Computed values

r2SCAN+U+rVV10 run on CrOCl in Pmmn finished: calculated least direct gap = 2.04 eV; vs measured: band gap = 2.8 eV